Simulation summary

DFT-r2SCAN gives a missing hafnium atom (VHf) in ordered Hf₀.₅Zr₀.₅O₂ [#7] (net spin 1 μB at charge -1 and 0 μB at charge -2) (remark: such barriers missed their lab check, and real ones can be far lower) an electron capture barrier Eb (classical, CCD, initial charge state q = -1) of 0.76 eV and a Marcus-theory energy barrier to electron capture, initial charge -1 of 0.94 eV.